DFT results

r²SCAN+U gives KCaUCl6 (potassium calcium uranium chloride) (space group P-31c) an avg. on-site spring constant k of K of 24 N/m, an avg. on-site spring constant k of Ca of 94 N/m, an avg. on-site spring constant k of U of 162 N/m and an avg. on-site spring constant k of Cl of 53 N/m.

r²SCAN+SOC gives holes in CsAgCl2 (space group P4/nmm) a peak relaxation-time-normalized power factor at 300 K of 16 ×10¹⁰ W/(m K² s), a peak relaxation-time-normalized power factor at 600 K of 30 ×10¹⁰ W/(m K² s) and a peak relaxation-time-normalized power factor at 900 K of 40 ×10¹⁰ W/(m K² s).

DFT-r2SCAN gives RbBe2F5 (rubidium beryllium fluoride) (space group C2) (remark: signs depend on the cell's orientation) a r43^ion of 0.43 pm/V, a r32^ion of 0.24 pm/V, a r63^ion of -0.24 pm/V, a r52^ion of -0.18 pm/V, a r12^ion of -0.06 pm/V and a r41^ion of -0.11 pm/V.

DFT-r2SCAN predicts that In2SnO5 (space group Pnma) has an RMS atomic displacement (O, a axis, 298 K) of 0.099 Å, a √⟨u_b²⟩ of O at 298 K of 0.086 Å and a r.m.s. amplitude of thermal vibration of O along the c-axis at T = 298 K of 0.094 Å.

r²SCAN and r²SCAN+rVV10 predicts that pseudocubic CdIn2Se4 has a frequency of the highest polar LO mode of 237 cm-1.

DFT-r2SCAN predicts that 2H-Ge has a Ge RMS displacement per axis at 0 K of 0.040 Å.

DFT-r2SCAN gives Ag2RuF6 (silver ruthenium fluoride) (space group C2/m) a mean atomic volume of 14.7 Å3/atom.

r²SCAN+rVV10 gives Ca2MgAs2 (calcium magnesium arsenide) (space group Cmc21) (at 300 K) a 50% thermal conductivity accumulation frequency of 54 cm-1 and a 90% thermal conductivity accumulation frequency of 127 cm-1.